First-principles data

compound & symmetry & system & method & result \\
\hline
GeAsTe3 & P21/m & - & r²SCAN+rVV10 & incompressibility 34 GPa \\
TlAs$_{3}$O$_{8}$ & P$\bar{3}$, trigonal & - & HSE & theoretical band-gap energy 3.9 eV \\
SbTeSe4 & P2 & - & r²SCAN+rVV10 & surface energy of the most stable facet and termination 0.23 J/m² \\
AgBiBr$_{4}$ & P2/c, monoclinic & - & r²SCAN+rVV10 & volume per atom 31 Å3/atom \\
Ca3Ag5 & P-62m & (11-21) surface & r²SCAN & surface energy γ 0.7 J/m² \\
SrCaMgP$_{2}$ & Cmc2$_{1}$, orthorhombic & - & r²SCAN & incompressibility 49 GPa \\
Ti$_{3}$RuO$_{8}$ & Immm, orthorhombic & neutral O monovacancy, O-rich & r²SCAN & E$_{form}$ 3.7 eV \\
ilmenite-type MgGeO$_{3}$ & - & - & r²SCAN & minimum directional electron effective mass 0.35 m_0; electron effective mass in the heaviest direction 0.40 m_0; splitting between the lowest and next conduction bands at the conduction band minimum 3.02 eV; smallest splitting between the lowest and next conduction bands near the conduction band minimum 2.90 eV; magnitude of the exchange splitting of the conduction band edge 0.00 eV; hole effective mass in the lightest direction 2.96 m_0 \\